Compound  Space group  Method  Volume per atom [A^3/atom]
CuGe<sub>3</sub>La  I4mm  DFT (LDA)  18.6